Calculated properties

[Boltzmann equation in the hybrid HSE06, with Ge's mass set to 47.9] TiGe2O6 in No. 136, temperature: 300, grain: 20, mass of: Ge, mass: 47.9: HSE06 mean phonon thermal conductivity κph from the Boltzmann transport equation for 20 nm grains at 300 K with the mass of one atomic species altered = 8.06 W m-1 K-1
[Boltzmann equation in the hybrid HSE06, with Sc's mass set to 79] ScHSe in No. 187, temperature: 300, grain: 20, mass of: Sc, mass: 79.0: HSE06 mean phonon thermal conductivity κph from the Boltzmann transport equation for 20 nm grains at 300 K with the mass of one atomic species altered = 8.39 W m-1 K-1